DFT results

formula  symmetry  system  method  remark  result
hydroxylated (001)-oriented monoclinic HfO2 surface with 7.6 × 10¹⁴ bridging OH/cm²  -  band of the O-H stretch of hydrogen-bonded OH bonded to two Hf (one mode per cell) at the reacting site after the step O-H* + O-MoO2Cl* → (O)2MoO2* + HCl (earlier: MoO2Cl2 binds at O-H and loses Cl as HCl), simulation cell of 1.1 nm²  r²SCAN+rVV10  such values missed their lab check in r2SCAN+rVV10; the product may have lower forms  band position (harmonic approximation) 3006 cm^-1; harmonic frequency of the deuterated isotopologue (D replacing H) 2192 cm^-1
[Ce(C5H7O2)(OH)(H2O)6]²⁺(aq)  -  tricapped trigonal prismatic, singlet, ligand bound by 2 carbonyl O; ligand, in any protonation state: acetylacetonate  B3LYP-D4/C-PCM with 12 explicit outer waters  -  average Ce–O_carbonyl distance 2.352 angstrom; ⟨r(Ce–OOH)⟩ 2.154 angstrom; ⟨r(Ce–OH2)⟩ 2.583 angstrom; number of H-bonds donated by the solute to the outer waters 12; H-bond count with outer waters (solute as acceptor) 7
ferroelectric orthorhombic (Pca2_1) Hf0.5Zr0.5O2(111) sandwiched between short-circuited Pt(111) electrodes  -  6 cation planes thick, ordered alloy, fcc Pt strained to fit the film, abrupt single-domain model, polarization counted from cubic fluorite, with Nb in place of all the outermost cations and 1/2 O added for each outermost cation at its top interface, at the top electrode  PBEsol on r²SCAN+rVV10 geometries  the same calculation in r2SCAN+rVV10 missed its lab check; an electrode reconstructed; rough, as the potential in the film isn't linear; includes any change in the interface's bonding  n-type Schottky barrier for P away from the electrode relative to P toward it 0.04 eV
pristine wurtzite ZnO(10-10)  -  O atom (bonded to H and C, and to Zn of the surface; donating an H bond to O) of intact adsorbed MeOH, adsorbed at an areal density of 0.75/nm²  r²SCAN ΔSCF on r²SCAN+rVV10 geometries  not checked against measurements  O 1s XPS chemical shift referenced to gaseous methanol (O bonded to H and C) -1.03 eV; initial-state part of the O 1s shift (relative to O bonded to H and C in gaseous MeOH) 1.24 eV; final-state (screening) part of the O 1s shift (relative to O bonded to H and C in gaseous MeOH) -2.27 eV
monoclinic O2Zr  -  N–Y complex (N_O–Y_Zr), q = +4, 3-coordinate O site, point group C1  RPBE at r²SCAN's lattice  the structure may be metastable in r2SCAN  average distance between the defect N atom and 2 neighboring O atoms 1.276 angstrom
N_O point defect close to the interface of amorphous Al2O3 on amorphous InGaZnO4  -  interface 2, depth 1.4 Å into a-Al2O3, 3 aluminum neighbors  HSE06 hybrid DFT  one site in one model; a metastable level; the glass itself may hold the carrier; this method missed its lab check; includes rebonding  mass-weighted displacement ΔQ between charge states +1 and 0 12.2 amu^½ Å
amorphous InGaZnO4 surface model (OH coverage = 6.9 nm⁻²)  -  band of the bend of OH bonded to two Zn (the higher in wavenumber of 2 such; one mode per cell) at the reacting site after the step O-H* + HfCl4 → O-HfCl3* + HCl, simulation cell of 1.2 nm²  r²SCAN+rVV10  not checked against measurements; one small patch, and a learned potential made the glass; the product may have lower forms  surface-normal component of the infrared intensity per cell 6.4 km/mol
4H-CSi  -  C–O complex (C_i–O_i), 4H polytype, charge -1, Cs symmetry, local vibrational mode: the 2nd highest of 5 found about its light atoms  r2SCAN meta-GGA  -  harmonic wavenumber ν̃ 1067 cm^-1; harmonic LVM frequency (defect carbon as ¹³C instead of ¹²C) 1059 cm^-1; harmonic vibrational frequency with ¹⁸O substituted for ¹⁶O at the defect O atom 1066 cm^-1; harmonic LVM frequency ω with ¹³C instead of ¹²C at one neighbour 1.41 Å from the defect C atom 1041 cm^-1
gas-phase reaction Al(Me-amd)(C2H5)2 → AlH(Me-amd)(C2H5) + C2H4  -  Me-amd: N,N'-dimethylacetamidinate  PBE0-D3(BJ)  the same calculation in ωB97M-V missed its lab check on main-group barriers  one-step entropy of activation (298 K, 1 bar) -9 J/(mol K)
near-interface Ge dangling bond backed by three Ge, Al2O3 on Ge(001)  -  0.6 Å into the Ge from interface 2, the lower (001) face of Ge against Al2O3, total charge 0, reaction: Ge-H → bare Ge + H in a nearby bond  HISS + transition-state theory with a kT/h prefactor  one path at one site in one model; not checked against measurements  log10 of the ZPE-corrected forward rate constant in s⁻¹ at 125 °C -16.1; log10 of the ZPE-corrected forward rate constant in s⁻¹ at 400 °C -4.0; common logarithm of the zero-point-corrected back-reaction rate in s⁻¹ at 125 °C 2.7; common logarithm of the zero-point-corrected back-reaction rate in s⁻¹ at 400 °C 7.1
bare bixbyite In2O3(111)  -  recoil ejection of In from the surface, kick along the outward normal to the In atom, which has 5 In-O bonds to the surface and lies 0.87 Å below the highest atom, 1.78 nm² cell at 0 K, one trajectory after a recoil of 15.89 eV  r²SCAN molecular dynamics  -  atomic-sphere magnetic moment of the In at t = 90.52 fs 0.00 μB; atomic-sphere magnetic moment of the In at t = 108.52 fs 0.00 μB; atomic-sphere magnetic moment of the In at t = 126.52 fs 0.00 μB; atomic-sphere magnetic moment of the In at t = 147.52 fs 0.00 μB; atomic-sphere magnetic moment of the In at t = 168.52 fs 0.00 μB
AlNi  Pm-3m  randomly distributed Cl_Ni substitutional defects, 2.8 defects per 100 lattice sites, i.e. 6% of the Ni sublattice  DFT (PBEsol)  -  rms displacement u_rms of atoms from their lattice sites 0.12 angstrom; ε_max, largest principal strain against the volume-matched perfect crystal, in any cell, ±2 pp 0.8 %
attack of aqueous F⁻ on the oxide of SiGe (modeled by the Ge(OH)3-OSiH3 cluster) with rupture of the Ge–O bond  -  1 M etchant, 2 more waters treated explicitly, associative channel  ωB97M-V/C-PCM//B3LYP-D4  this method missed its lab check  activation free energy at 25 °C (largest rise from the reactants or any earlier minimum) 53.6 kJ mol⁻¹; log10 of the Eyring rate constant per bond (s⁻¹) at 25 °C and 1 M etchant 3.4
amorphous oxide of In and Ga in the atomic ratio 1:1  -  O atom (bonded to 1 In and 2 Ga; 2.36 Å from the defect) at an O vacancy holding one H (charge +1; as H on metal; the missing O was bonded to 2 In and 2 Ga; nearest metals Ga at 1.6 Å, In at 2.2 Å, In at 2.3 Å, Ga at 2.6 Å and Ga at 3.6 Å)  LAK on r²SCAN geometries  such values missed their lab check; a learned potential made the glass  nuclear quadrupole coupling constant C_Q of ¹⁷O 5.11 MHz
gas-phase dissociative electron attachment e⁻ + ScH(tBu)2 → ScH(tBu)⁻ + tBu  -  -  r²SCAN-D4//ωB97X-D3(BJ)  not checked against measurements  reaction threshold energy from thermochemistry at 0 K 1.75 eV
a regular O atom (as a self-trapping site) near the interface of amorphous HfO2 on amorphous In3GaZn2O8  -  1.3 Å into the amorphous In3GaZn2O8 from interface 1, at a site bonded to 1 Hf + 2 In  HISS  one site in one model; the same calculation in HSE06 missed its lab check  effective correlation energy U for defect charge q = +1 -0.68 eV
single Au adatom on a clean WC(0001) slab terminated by W  -  -  r²SCAN+rVV10  -  shortest distance to an W atom at the transition state of the lowest-barrier hop 2.63 angstrom; height above the topmost atom of the clean surface at the saddle point of the lowest-barrier hop 2.16 angstrom; QTAIM (Bader) charge at the saddle point of the lowest-barrier hop -0.51 e; adatom spin moment magnitude (Hirshfeld) at the lowest-barrier hopping saddle point 0.00 μB
HfO4Zr  Pc  Al–W complex (Al_Zr–W_Hf), polar orthorhombic phase, Hf and Zr in alternate (001) planes, charge -3, spin 1, about C1 symmetry, nucleus: Zr with 7 O at 2.06 to 2.45 Å and 1 W at 2.77 Å, 2.77 Å from the atom with the most spin  r²SCAN on HSE06 geometries  not checked against measurements  ⁹¹Zr quadrupole coupling constant CQ 31.3 MHz
cubic BAs  F-43m  As on B's site next to C on As's site, charge -1, atom: C with 3 B at 1.63 to 1.68 Å and 1 As at 2.16 Å, part of the defect  r²SCAN ΔSCF  such values missed their lab check; one k-point can split like atoms by about 0.3 eV  initial-state component of the C 1s XPS chemical shift, referenced to carbon substituting for arsenic in the -1 charge state -0.25 eV
Mg monomer at a close-packed step on Ta(110)  -  -  DFT (PBEsol)  -  energy change on moving from the terrace to the foot of the step -0.465 eV
low quartz (O2Si)  -  C–Cu complex (C_O–Cu_i), spin magnetic moments of 1 and 0 μB in charge states 0 and -1, respectively, metastable in charge state 0  HISS  such values missed their lab check  vertical transition energy for radiative electron capture, initial charge state 0 2.47 eV; vertical absorption energy for exciting an electron from the defect at charge -1 to the conduction band 5.25 eV; classical (Franck-Condon) emission energy for radiative hole capture at charge -1 3.72 eV; E_abs for hole photoemission to the valence band from q = 0 (vertical) 6.50 eV
hydroxylated hexagonal La2O3(0001) surface with 10.0 OH/nm²  -  band of the bend of OH bonded to Hf and La (mixed with the bend of OH bonded to three La; one mode per cell) at the reacting site after the step O-HfCl3* + H2O → O-HfCl2(OH)* + HCl (earlier: HfCl4 binds at O-H and loses Cl as HCl), simulation cell of 1.2 nm²  rev-vdW-DF2  not checked against measurements; one of several forms of this termination; the product may have lower forms; less sure, as it couples to atoms that were held  surface-normal component of the infrared intensity per cell 21 km/mol
elementary reaction ZrI4(ads) + SiI3(ads) → ZrI3(ads) + SiI4(ads) on the Si-terminated (021) surface of ZrSi2 in the c < a < b setting  -  -  RPBE//rev-vdW-DF2  a lower path, on which other bonds change too, may exist; the barrier may be far too high, as the top wasn't joined to the reactant; no saddle, as the path falls straight to the products; further bonds break past the saddle  top of the proposed energy profile, referenced to the individually adsorbed reactants 0.76 eV
amorphous Ga-Zn oxide (Ga:Zn = 5:1)  -  60 Ga atoms, defect-free, quenched sample 4  r²SCAN with semicore states  such values missed their lab check; a learned potential made the glass  mean absolute ⁷¹Ga NQCC (C_Q) over all Ga nuclei 17.8 MHz; average absolute nuclear quadrupole coupling constant (C_Q) of ⁷¹Ga for the 31 sites with 4-fold oxygen coordination 19.4 MHz; average absolute nuclear quadrupole coupling constant (C_Q) of ⁷¹Ga for the 28 sites with 5-fold oxygen coordination 16.5 MHz
gas-phase ligand exchange Cu(hfac)(vtms) + BH3 → CuH(vtms) + BH2OC(CF3)(CHC(CF3)(O))  -  hfac: hexafluoroacetylacetonate, vtms: vinyltrimethylsilane, SiC5H12  ωB97M-V//ωB97X-D3(BJ)  not checked against measurements  298 K reaction enthalpy 21.2 kJ mol⁻¹; ΔG_rxn (100 °C, 1 bar) 6.5 kJ mol⁻¹; ΔG_rxn (200 °C, 1 bar) 1.6 kJ mol⁻¹; ΔG_rxn (300 °C, 1 bar) -3.5 kJ mol⁻¹; ΔG_rxn (400 °C, 1 bar) -8.7 kJ mol⁻¹
NH3* dissociation to NH2* and H* on the Rh(111) surface with 1.9 preadsorbed EtCp ligands per nm²  -  A = 1.57 nm²  rev-vdW-DF2  not checked against measurements  energy of reaction with all species adsorbed separately -0.02 eV
rutile cell of 16 TiO2 formula units in which 2 La and 1 W occupy Ti sites  -  most stable configuration found, cell and ions fully relaxed, P1 symmetry, ideal rutile axes (a ≤ b)  DFT (PBEsol)  the same calculation in r2SCAN+rVV10 missed its lab check; the rutile cell is partly reconstructed; the rutile cell can't hold a distortion that may lower it; the cell is polar, so this may be a frozen ferroelectric's response; undoped rutile TiO2 comes out much too soft  frequency of the a-polarised soft phonon 48 cm^-1; soft phonon frequency for polarization along b 214 cm^-1; frequency of the soft mode polarized along c 115 cm^-1; ratio of the soft-mode dielectric strength to the ionic permittivity along a 0.09; relative contribution of the soft mode to the lattice dielectric constant along b 0.13; c-axis soft-mode contribution normalized to the c-axis ionic dielectric constant 0.15
single Au atom on free-standing ML 1H-MoSe2 with a pair of nearest-neighbour vacant Se columns  -  -  HSE06+rVV10 on r²SCAN+rVV10 geometries  the same calculation in r2SCAN+rVV10 missed its lab check  transition-state energy for penetration relative to the free atom -2.56 eV; energy relative to an adatom on the pristine sheet at the transition state for passing through -1.68 eV
amorphous oxide of In and Zn in the atomic ratio 2:1  -  In atom (bonded to 5 O at 2.05 to 2.19 Å), defect-free, melt-quenched sample 7  LAK on r²SCAN geometries  such values missed their lab check, which had only other elements; a learned potential made the glass; the sign means little, as η is near 1  ¹¹⁵In NQCC (C_Q) 193 MHz
reaction Ru(cyclo[C(CH2CH2)CHCHCHCH])(EtCp)* → Ru(EtCp)* + cyclo[C(CH2CH2)CHCHCHCH]* on Ru(10-11)  -  -  harmonic transition-state theory on rev-vdW-DF2  this method missed its lab check on barriers; an adsorbate's ring lies on the surface, and has nearly left its metal  log10 of the forward rate constant in s⁻¹ at 200 °C 10.4; log10 of the forward rate constant in s⁻¹ at 300 °C 10.8; log10 of the forward rate constant in s⁻¹ at 400 °C 11.2
Ni2Si  Pnma  Co2Si-type structure, axes b < a < c, in tension along [100], other stresses relaxed  r2SCAN meta-GGA  -  elastic modulus E in the small-strain limit 147 GPa
NV2  P-31m  Re in solid solution, chemical potentials bounded by the elemental phases or spontaneous vacancy formation, competing compounds not considered  RPBE on r²SCAN geometries  the same calculation in r2SCAN missed its lab check  equilibrium Ea for V-vacancy-assisted diffusion from the ground-state site, V-rich 5.36 eV; equilibrium activation energy Q for diffusion via V vacancies in the N-rich limit, measured from its lowest-energy site 4.09 eV